First-principles data

According to LAK on r2SCAN geometries, an O atom (bonded to 1 Ga and 2 Zn; to 2 Ga and 2 Zn without the defect; 2.99 Å from the defect) at interstitial H (charge -1; as H on metal; nearest metals Zn at 1.6 Å, Zn at 1.6 Å, Zn at 2.6 Å, Zn at 2.8 Å and Zn at 3.5 Å) in amorphous oxide of Ga and Zn in the atomic ratio 1:2 (remark: such values missed their lab check; a learned potential made the glass; usually not the lowest form at this charge; includes a lasting rearrangement of the glass; the sign means little, as η is near 1) has a NQCC C_Q for ¹⁷O of 1.89 MHz.